First-principles data

Calculations on Y₂Rh₅CuB₂ in P4/mbm with DFT-r2SCAN yield a number of electrons in occupied 4d states per Y atom of 2.0, an Y 4d-band center vs. EF (occupied states) of -3.21 eV, a number of electrons in occupied 4d states per Rh atom of 8.3, a Rh 4d-band center vs. EF (occupied states) of -2.80 eV, a number of electrons in occupied 3d states per Cu atom of 9.7 and a Cu 3d-band center vs. EF (occupied states) of -2.27 eV.
With DFT-r2SCAN, we obtain for YCo₂Si₄ in Pnma an absorptive part of the interband relative permittivity at 0.5 eV of 31, an absorptive part of the interband relative permittivity at 0.75 eV of 25, an absorptive part of the interband relative permittivity at 1 eV of 17, an absorptive part of the interband relative permittivity at 1.25 eV of 14, an absorptive part of the interband relative permittivity at 1.5 eV of 15 and an absorptive part of the interband relative permittivity at 2 eV of 20.
Calculations on Y₄SbAs₂Se in P2/m with r2SCAN+rVV10 yield an antimony electric field gradient (Vzz) of 1.17 ×10²¹ V/m², a Sb-site field-gradient asymmetry parameter of 0.08, a Sb NQCC (absolute value) of 15.3 MHz, a highest NQR transition frequency for Sb of 4.59 MHz, a selenium electric field gradient (Vzz) of -2.17 ×10²¹ V/m² and a Se-site field-gradient asymmetry parameter of 0.23.
With r2SCAN + spin-orbit coupling, we obtain for C₁₁H₁₆N₆O₆ in P1̄ a valence-band spin-splitting energy of 0.00 meV, a valence-band spin-splitting strength αv of 0.00 eV Å, a CB spin splitting of 0.00 meV and a conduction-band spin-splitting coefficient α of 0.00 eV Å.
Calculations on CaHf(AsO₄)₂ in C2/m with DFT-HSE06 yield a calculated smallest direct band-gap energy Eg,dir of 5.48 eV, a calculated SOC-corrected band gap of 5.43 eV and a calculated minimum direct band gap with spin-orbit coupling of 5.48 eV.
With DFT-r2SCAN, we obtain for Y₂RhAu₃Al₄ in P4̄m2 a number of electrons in occupied 3p states per Al atom of 2.4 and an Al 3p-band center vs. EF (occupied states) of -3.36 eV.
Calculations on the 119Sn Mössbauer spectrum of Rh₈Sn in I4/mmm with DFT-r2SCAN yield an isomer shift (IS) at the Sn site relative to CaSnO₃ or SnO₂ of 1.23 mm/s, a quadrupole splitting (QS) at the Sn site of -0.16 mm/s, a tin electric field gradient (Vzz) of 1.94 ×10²¹ V/m² and a Sn-site field-gradient asymmetry parameter of 0.00.
With DFT-r2SCAN, we obtain for EuO in Fm-3m a number of electrons in occupied 5d states per Eu atom of 1.1, a Eu 5d-band center vs. EF (occupied states) of -4.35 eV, a number of electrons in occupied 4f states per Eu atom of 6.8, a Eu 4f-band center vs. EF (occupied states) of -0.40 eV, a number of electrons in occupied 2p states per O atom of 4.8 and an O 2p-band center vs. EF (occupied states) of -4.88 eV.
Calculations on VNi15In4 in P4/mmm with DFT-r2SCAN yield a mean atoms-in-molecules (AIM) basin volume for V of 9.2 Å^3, a mean atoms-in-molecules (AIM) basin volume for Ni of 12.0 Å^3 and a mean atoms-in-molecules (AIM) basin volume for In of 14.0 Å^3.
Calculations on KDyO₂ in R3̄m with DFT-r2SCAN yield a valence-band hole effective mass within the ab plane of 1.5 mₑ and a hole effective mass along the c axis of 7.1 mₑ.
With DFT-r2SCAN, we obtain for rock-salt TiC in Fm-3m an absorptive part of the interband relative permittivity at 0.5 eV of 31, an absorptive part of the interband relative permittivity at 0.75 eV of 32, an absorptive part of the interband relative permittivity at 1 eV of 26, an absorptive part of the interband relative permittivity at 1.25 eV of 21, an absorptive part of the interband relative permittivity at 1.5 eV of 19 and an absorptive part of the interband relative permittivity at 2 eV of 17.
Calculations on C₆H₈CdN₁₀O₂ in Fdd2 with r2SCAN+rVV10 yield a number of electrons in occupied 4d states per Cd atom of 10, a VBM-referenced center of mass of the occupied Cd 4d partial DOS of -6.16 eV, a number of electrons in occupied 2p states per C atom of 2.4, a VBM-referenced center of mass of the occupied C 2p partial DOS of -4.87 eV, a number of electrons in occupied 2p states per O atom of 4.7 and a VBM-referenced center of mass of the occupied O 2p partial DOS of -2.93 eV.
Calculations on BaPdPtAl in R3m with DFT-r2SCAN yield a DOS at the Fermi level of 0.39 per eV per atom.
With r2SCAN+U, we obtain for CaNiSnO(PO₄)₂ in Pnma a bulk modulus K of 78 GPa.
With DFT-r2SCAN, we obtain for SrMg5Au3 in Cmcm a shortest Mg–Au bond length of 2.67 Å and a shortest Sr–Au bond length of 3.47 Å.
With DFT-r2SCAN, we obtain for SrMgF4 in P21/c a distance to the convex hull of 75 meV/atom, an E_coh of 5.13 eV atom⁻¹ and a theoretical density of 3.88 g/cm^3. Experimentally, SrMgF4 (Cmcm) has a density of 3.9 g/cm³ (X-ray density, X-ray powder diffraction).